DFT results

Task: estimate the optB88-vdW//r²SCAN+rVV10 result for MoO2Cl2 adsorbed on a full inhibitor layer of acetic acid (bound by AcOH + OH* → C2H3O2* + H2O; 3.4 per nm²) on amorphous SiO2 with 4.1 OH per nm² (1.45 nm² cell) (remark: not checked against measurements; one patch of a glass that a learned potential made; the slab has a lower form).
Answer: molecular adsorption energy (negative if bound) -0.81 eV